DFT results

With r²SCAN, we obtain for tetragonal PaMn2Si2C (P4/mmm, no. 123) a Mn-projected spin moment magnitude from a calculation with spin-orbit coupling of 2.29 μB.
With r2SCAN+rVV10, we obtain for TlAuUSe3 (Cmcm) a U-projected spin moment magnitude from a calculation with spin-orbit coupling of 1.88 μB and a total spin magnetization with SOC of 1.91 μB per formula unit.